First-principles data

- GaN with dual cation substitution by Ca (8.33%) and Si (8.33%) in the layered-hexagonal (h-BN-type) phase, layers held planar, clamped to the wurtzite phase's (0001) plane at +2% biaxial strain, one quasi-random Ga40Ca4Si4N48 cell: HSE06 on r2SCAN+rVV10 geometries (remark: this method missed its lab check) calculated VBM–CBM gap (counting any defect levels) 2.7 eV
- monoclinic P21/c HfO₂ co-doped with Mg (3.12%) and Ta (6.25%) on the cation sublattice, stress-free, one quasi-random Hf29Ta2MgO64 cell: r2SCAN+rVV10 (remark: not checked against measurements) pseudocubic short-axis length 5.077 angstrom, intermediate pseudocubic lattice constant 5.170 angstrom, longest pseudocubic axis 5.253 angstrom
- NbAl₃ (I4/mmm, #139), Mo-on-Nb substitution: optB86b-vdW on r2SCAN geometries (remark: not checked against measurements) Mo impurity formation energy, referenced to bulk Mo and bulk Nb 0.45 eV
- splitting of surface-bound HCOOH into surface-bound CHOH and O on the molybdenum (110) surface already carrying 2.3 ethylcyclopentadienyl ligands per square nanometer, 1.75 nm² cell: harmonic transition-state theory on rev-vdW-DF2 (remark: this method missed its lab check on clean surfaces' barriers; any barrier to entering the layer is left out) log10(reaction probability per collision from the gas) at 300 °C, site blocking by the layer ignored 0.0
- CF₂CCHC(CF₂)OH* → CF₂CCHC(CF₂)O* + H*, Al/Cu-terminated θ-CuAl₂(101): harmonic transition-state theory on optB88-vdW//rev-vdW-DF2 (remark: the same calculation in rev-vdW-DF2 missed its lab check on barriers) log10 of the forward rate constant in s⁻¹ at 200 °C 8.8, log10 of the forward rate constant in s⁻¹ at 300 °C 9.6, log10 of the forward rate constant in s⁻¹ at 400 °C 10.1, log10 of the reverse rate coefficient in s⁻¹ per surface site at 300 °C, for unit coverages of the reacting species 0.1, reactive sticking coefficient at 300 °C (log10) 0.0
- decomposition of an adsorbed EtCp ligand to adsorbed cyclo[C(CHCH₃)CHCHCHCH] and adsorbed H on Rh(100): harmonic transition-state theory on RPBE//rev-vdW-DF2 log10 of the forward rate constant in s⁻¹ at 200 °C 8.5, log10 of the forward rate constant in s⁻¹ at 300 °C 9.2, log10 of the forward rate constant in s⁻¹ at 400 °C 9.7, log10 of the reverse rate coefficient in s⁻¹ per surface site at 300 °C, for unit coverages of the reacting species 7.2
- rutile SnO₂, complex of a Ta-on-Sn substitution and a Zn-on-Sn substitution, charge 0, spin 1/2, about Cs symmetry, nucleus: Sn with 6 O at 2.05 to 2.08 Å, 4.8 Å from the atom with the most spin, mean of 2 alike: DFT-HSE06 (remark: the isotropic part lacks core polarization) smallest-magnitude principal value of the ¹¹⁹Sn hyperfine tensor 10.7 MHz, intermediate-magnitude principal value of the ¹¹⁹Sn hyperfine tensor 13.1 MHz, largest-magnitude ¹¹⁹Sn A-tensor principal component 13.1 MHz
- gaseous PdCp2⁻, doublet, rearranged, anion of: bis(cyclopentadienyl)palladium: ωB97X-D3(BJ) Hirshfeld charge on Pd 0.56 e, Hirshfeld spin population on the Pd atom 0.64
- solid Fe(C9H11O)(C5H5) (C9H11O has SMILES CCCC([O-])=C1C=CC=C1), molecular crystal, space group P212121, 4 formula units per primitive cell: rev-vdW-DF2 (remark: this method missed its lab check on differences between like compounds; this functional's sublimation energies depend on the pseudopotentials) electronic sublimation energy (no vibrational corrections) 114.5 kJ mol⁻¹, molar enthalpy of sublimation at T = 298 K 109.3 kJ mol⁻¹, E(unrelaxed isolated molecule) − E(crystal per molecule) 120.2 kJ mol⁻¹, energy change on relaxing an isolated molecule from its crystal geometry -5.7 kJ mol⁻¹
- isolated neutral Hf–Tl atom pair, lowest electronic state found, relative to the separate atoms: scalar-relativistic PBE0 (remark: not checked against measurements) E_int at R = 1 Å 325.6 eV, E_int at R = 1.1 Å 207.3 eV
- Y at the coincidence-type interphase boundary between (111)-oriented Cu and (0001)-oriented, Ta-terminated trigonal Ta₂N, one solute atom per 0.72 nm², matched at 13:9 surface cells, rotated by 13.9°, Ta2N strained by -1.2% and -1.2%: DFT-PBEsol (remark: the same calculation in r2SCAN missed its lab check; an idealized interface, with no sites tried inside the Ta2N; the conductor would break within itself first) change in Griffith work of interfacial separation per solute atom (Rice-Wang, negative if embrittling), solute on the copper fracture surface -1.30 eV
- β-Si₃N₄(0001) functionalized with 6.0 NH₂ and 6.0 NH per square nanometer, reaction N-H* + GeH4 → N-GeH3* + H2 (first ligand exchange), 1.50 nm² cell: transition-state theory on HSE06-D3(BJ)//r2SCAN+rVV10 (remark: r2SCAN+rVV10 missed its lab check on barriers) log10(k_f/s⁻¹) at 300 °C starting from the adsorbed pre-reaction complex -4.2, log10(k_f/s⁻¹) at 400 °C starting from the adsorbed pre-reaction complex -1.9